In5Li (space group P4/mmm, No. 123) by HSE06 (remark: doubtful: it relaxed to a cell whose proportions differ from the given one's by over 8%) => volume 24.6 Å³ per atom